According to r2SCAN meta-GGA, a regular near-interface Si–Si bond in SiO2/Si0.75Ge0.25(001) (Si0.75Ge0.25 pseudomorphic to Si) (1.6 Å into the Si0.75Ge0.25 from interface 1, at a site bonded to 1 O + 3 Si, Fermi level at the VBM of Si0.75Ge0.25) (remark: one site in one model; not checked against measurements) has an E_form in charge state q = +2, referenced to the as-built neutral configuration of 1.87 eV, an E_form in charge state q = +1, referenced to the as-built neutral configuration of 1.32 eV and an E_form in charge state q = 0, referenced to the as-built neutral configuration of 0.00 eV.
According to r2SCAN+rVV10, the etch step (*O)3SnF + H2O(g) → (*O)2SnF(OH)···*OH (H2O adding across the Sn-O back bond; Sn in place of the reacting Si atom) on α-cristobalite SiO2(101) with 4.9 single silanols per nm² (1.63 nm² cell) (remark: not checked against measurements) has an E_ads = E(surface + reactant) − E(surface) − E(reactant) of -1.05 eV, an E_rxn (product minus isolated reactants) of -0.72 eV and a product energy relative to the separated reactants at the best site found of -0.77 eV.